Computed values

formula & symmetry & system & functional & Seebeck coefficient at 300 K and a carrier concentration of 1e+18 cm⁻³ [uV/K] & Seebeck coefficient at 300 K and a carrier concentration of 1e+19 cm⁻³ [uV/K] & Seebeck coefficient at 300 K and a carrier concentration of 1e+20 cm⁻³ [uV/K] & Seebeck coefficient at 300 K and a carrier concentration of 1e+21 cm⁻³ [uV/K] \\
\hline
orthorhombic SnB$_{2}$S$_{4}$ & Cccm & hole transport & r2SCAN with spin–orbit coupling & 570 & 372 & 179 & 41 \\